DFT results

HSE06 run on ordered Sn₀.₁₂₅Ge₀.₇₅Si₀.₁₂₅ (space group Amm2), Ge_Sn⁰ center, calculated in a cell of 32 atoms finished: calculated widest band gap in the vicinity of the Fermi level = 0.348 eV, calculated HOMO-LUMO gap = 0.348 eV
PBEsol run on intermetallic Mg₃YZn₃ (space group P6₃/m) finished: calculated energy gap = 0.00 eV
HSE06 run on barium titanium vanadium oxide BaTiV₂O₈ (space group C2/m) finished: calculated lowest direct band-gap energy E_dir = 3.937 eV
PET-OMat-S (machine-learned potential) run on vanadium germanide VGe (space group P2₁3), (001) face, t_film = 7.2 Å finished: E_surf = 1.50 J m-2
r²SCAN run on CaYO4 (space group Cm), (010) surface, 7.5 Å film finished: E_surf = 1.05 J m-2
r2SCAN+D4 run on YbBr2 (space group Pnnm) (remark: 4f levels left out) finished: calculated energy gap = 5.24 eV
PBEsol run on intermetallic LaPd₄Sn₂(001) surface (space group P4₂/mnm), t_film = 4.2 Å finished: E_surf = 1.25 J m-2
PBEsol run on CuAlSTe (space group I2₁2₁2₁), Co_Al center, 1 out of 8 finished: substitutional energy = 1.77 eV
SevenNet-l3i5 (machine-learned potential) run on intermetallic LaYRuCu (space group F-43m) finished: volume = 21.8 Å³ per atom
HSE06 run on iron nitride FeN₂ (space group Pnnm), O_N center, 1 out of 16 finished: mean density of states in a window of roughly ±0.4 eV centred on E_F = 0.148 states/eV per atom
r2SCAN+rVV10 run on titanium nickel tin sulfide TiNiSnS₃, Bi_Sn center in a sheet, 1 out of 6 finished: mean density of states in a window of roughly ±0.4 eV centred on E_F = 0.359 states/eV per atom
PBEsol run on Ba2ScAsO6 (space group Fm-3m), F substituting for O, 1 in 24 (remark: doubtful) finished: total spin moment per cell = 0.111 Bohr magnetons, max. atomic spin moment m_s = 0.021 Bohr magnetons